{"compound": "the gas-phase dissociation InCl2(NMe2) → InCl(NMe2) + Cl", "method": "CCSD(T)//ωB97X-D3(BJ)", "remark": "not checked against measurements", "bond dissociation energy at 0 K [eV]": 3.75}